We ran HSE12s on a neutral H interstitial in Mg12RhIn3 (P4/mmm) (32-atom cell) and found that its density of electronic states g(E) within roughly 0.4 eV on either side of the Fermi level is 0.362 states/eV per atom.